The initial uptake of bis(ethylcyclopentadienyl)ruthenium after the inhibitor ethanol (100 Pa; a full layer wherever it stays) on bare Mo(110) against SiOCH (modelled by methylated amorphous SiO2 with 2.8 Si-CH3 and 1.4 OH per nm²) (precursor at 10 Pa) was studied in transition-state theory on optB88-vdW//r2SCAN+rVV10 (no better than guessing on published processes) (remark: r2SCAN+rVV10 missed its lab check on sticking probabilities; first steps on ideal surfaces, not a film's selectivity; one patch of a glass that a learned potential made; the slab may have a lower form; this approach missed its lab check on selectivity; uptake on Mo(110) is rough; uptake on SiOCH is rough), where its log10[uptake rate on Mo(110) / uptake rate on SiOCH] at 250 °C equals 4.9 and its log10[uptake rate on Mo(110) / uptake rate on SiOCH] at 350 °C equals 3.3.